Computed values

rev-vdW-DF2 gives the reaction CH3CH2OH* → CH2CH2OH* + H* on Ru(0001) precovered with 9.8 CO per nm² (1.02 nm² cell) a stretched C-H bond length in the TS geometry (bond breaking) of 1.50 Å, a ν‡ (magnitude of the imaginary frequency, fixed slab) of 855 1/cm, a Bader charge on the adsorbate in the transition state (net) of 0.09 e and an E_ZPE(TS) − E_ZPE(IS) of -0.17 eV.
rev-vdW-DF2 gives c-[CCHCH₂CH₂CHCHCH₂CH]* + O* → c-[CCH₂CH₂CHCCHCH₂CH]* + OH* on Pt(111) a stretched C-H bond length in the TS geometry (bond breaking) of 1.39 Å, a H-O separation at the saddle point for the nascent bond of 1.28 Å, a ν‡ (magnitude of the imaginary frequency, fixed slab) of 1560 1/cm, a Bader charge on the adsorbate in the transition state (net) of -0.49 e and an E_ZPE(TS) − E_ZPE(IS) of -0.19 eV.
rev-vdW-DF2 gives the reaction Ir(C2H4)2(acac)* + O* → Ir(CH3C(O)CC(CH3)O)(C2H4)2* + OH* on Ir(211) precovered with 7.7 O per nm² (1.82 nm² cell, acac: acetylacetonate) (remark: the barrier may be too high, as the path starts above the reactants' lowest state) a stretched C-H bond length in the TS geometry (bond breaking) of 1.52 Å, a H-O separation at the saddle point for the nascent bond of 1.15 Å, a ν‡ (magnitude of the imaginary frequency, fixed slab) of 1092 1/cm, a Bader charge on the adsorbate in the transition state (net) of -0.36 e and an E_ZPE(TS) − E_ZPE(IS) of -0.21 eV.
rev-vdW-DF2 predicts that the reaction Rh(C2H4)2(acac)* → Rh(CH3C(O)CHC(CH2)O)(C2H4)2* + H* on Rh(111) precovered with 10.2 Si per nm² (1.57 nm² cell, acac: acetylacetonate) (remark: the surface itself rearranges) has a stretched C-H bond length in the TS geometry (bond breaking) of 1.87 Å, a ν‡ (magnitude of the imaginary frequency, fixed slab) of 408 1/cm, a Bader charge on the adsorbate in the transition state (net) of -2.70 e and an E_ZPE(TS) − E_ZPE(IS) of -0.18 eV.